Calculated properties

| Formula | System | Method | Remark | Log10 of the uptake rate on bare Si over that on Si3N4 (400 °C) | Log10 of the uptake rate on bare Si over that on Si3N4 (500 °C) | Log10 of the uptake rate on bare Si over that on Si3N4 (600 °C) |
|---|---|---|---|---|---|---|
| bare Si(100), with buckled dimers (p(2×2)) versus amorphous Si3N4 with 4.3 NH2 and 4.3 NH per nm² | initial uptake of PCl3 with no inhibitor, at 10 Pa precursor | transition-state theory on HSE06-D3(BJ)//r2SCAN+rVV10 (no better than guessing on published processes) | r2SCAN+rVV10 missed its lab check on sticking probabilities; first steps on ideal surfaces, not a film's selectivity; one patch of a glass that a learned potential made; the slab has a lower form; this approach missed its lab check on selectivity; uptake on bare Si may be too high | 0.8 | 1.2 | 1.5 |